Hf2CN (C2/m) by r2SCAN -> mean distance between the hafnium site and the 6 closest atoms 2.287 angstrom